Task: estimate the r2SCAN shifted to the HSE06 gap result for calcium nickel nitride (Ca₂NiN₂) (space group I4/mmm).
Answer: long-wavelength refractive index 2.45, electronic dielectric constant 5.99, real refractive index (589 nm) 2.66, long-wavelength Δn 0.550, birefringence at a wavelength of 589 nm 0.716 and optical absorption edge at 1 μm⁻¹ (direct transitions only) 2.99 eV

Q: What does r2SCAN+U give for calcium cobalt oxide (Ca₆Co₅O₁₅) (space group C2)?
A: The mean Bader basin volume V_Bader of Ca is 11.7 Å^3, the mean Bader basin volume V_Bader of Co is 6.9 Å^3 and the mean Bader basin volume V_Bader of O is 12.6 Å^3.

Q: What does r²SCAN give for Ti₂Ni₂GeSb (space group I4̄2d)?
A: The average interband ε₂ between 800 and 2500 nm is 2.8.

Task: estimate the r²SCAN result for Mg₂(O₂)F₅ (space group Cmmm).
Answer: compression modulus 81 GPa

Task: estimate the r²SCAN result for the Mg-Ir-Ga compound Mg₈IrGa₂ (space group C2/m).
Answer: compression modulus 54 GPa

Q: What does HSE give for calcium lead uranium oxide (Ca₂PbUO₆) (space group R3)?
A: The calculated energy gap is 3.13 eV.

Q: What does r²SCAN give for the Sc-Zn-Ga compound Sc₆ZnGa₅ (space group Cmmm)?
A: The ρ × λ (worst axis) is 25.3 ×10⁻¹⁶ Ω m².

Q: What does r2SCAN+rVV10 give for C6H20FeN14O8 (space group P-1)?
A: The second-order elastic constant C24 is 0.8 GPa, the second-order elastic constant C25 is 1.0 GPa, the second-order elastic constant C26 is -2.4 GPa, the second-order elastic constant C34 is 13.5 GPa, the second-order elastic constant C35 is 1.2 GPa and the second-order elastic constant C36 is 3.0 GPa.

Q: What does r²SCAN give for KSb3O5 (space group P21/c)?
A: The K-site V_zz is -3.31 ×10²¹ V/m², the η of the EFG at K is 0.77, the abs(C_Q) for K is 4.82 MHz and the K NQR frequency ν_NQR (highest line) is 2.64 MHz.

Task: estimate the r2SCAN+rVV10 result for YInGeS₄ (space group P2₁).
Answer: 4d orbital population per Y atom (occupied states) 1.7, 5s orbital population per In atom (occupied states) 1.9, occupied In 5s band center relative to the valence band maximum -2.63 eV, 5p orbital population per In atom (occupied states) 0.9, 4s orbital population per Ge atom (occupied states) 1.2 and occupied Ge 4s band center relative to the valence band maximum -10.55 eV

Task: estimate the r²SCAN result for Sr₆N₃H₂I (space group P3̄m1).
Answer: energy spacing of the two uppermost valence bands 0.00 eV

Task: estimate the r²SCAN result for sodium platinum fluoride (NaPtF₆) (space group R3̄).
Answer: average interband ε₂ between 800 and 2500 nm 0.10

Q: What does r2SCAN+rVV10 give for the Sr-Ca-Ni compound SrCaNi (space group P2₁/m)?
A: The plasma frequency is 2.05 eV, the rms electron group velocity at E_F is 2.63 ×10⁵ m/s, the interconnect figure of merit ρλ is 35.6 ×10⁻¹⁶ Ω m², the ħω_p,min is 1.84 eV, the maximum plasma energy ħω_p is 2.19 eV and the resistivity × MFP along the best axis is 28.8 ×10⁻¹⁶ Ω m².

Q: What does r²SCAN give for lutetium rhodium oxide (Lu₂Rh₂O₇) (space group Fd3̄m)?
A: The optical absorption per unit volume of a small spherical particle in water between 400 and 700 nm is 2.2 μm²/μm³ and the optical absorption per unit volume of a small spherical particle in water between 700 and 1350 nm is 8.4 μm²/μm³.

Q: What does r²SCAN give for Na2PbUO6 (space group R3)?
A: The 6s orbital population per Pb atom (occupied states) is 1.0, the occupied Pb 6s band center relative to the valence band maximum is -6.87 eV, the 6p orbital population per Pb atom (occupied states) is 0.9, the occupied Pb 6p band center relative to the valence band maximum is -3.53 eV, the 6d orbital population per U atom (occupied states) is 1.7 and the occupied U 6d band center relative to the valence band maximum is -3.05 eV.

Q: What does r²SCAN give for rubidium bismuth chromium oxide (RbBiCr₂O₈) (space group Pnna)?
A: The 4p orbital population per Rb atom (occupied states) is 6.0, the occupied Rb 4p band center relative to the valence band maximum is -7.98 eV, the 6s orbital population per Bi atom (occupied states) is 1.7, the occupied Bi 6s band center relative to the valence band maximum is -7.49 eV, the 6p orbital population per Bi atom (occupied states) is 1.1 and the occupied Bi 6p band center relative to the valence band maximum is -3.72 eV.